r²SCAN+D4 gives demicheleite-(I) (bismuth sulfoiodide) a density-of-states mass of the electrons of 1.26 mₑ, an electrons' least distance to the next band, among the states near their edge of 0.00 eV, an electron mass in the lightest direction of 0.25 mₑ, an electron mass in the heaviest direction of 1.63 mₑ, an electrons' distance to the next band at their edge of 0.10 eV and a density-of-states mass of the holes of 4.63 mₑ.